Calculated properties

L21 GeRu₂Ti
functional: DFT-HSE06
calculated Eg: 0.7 eV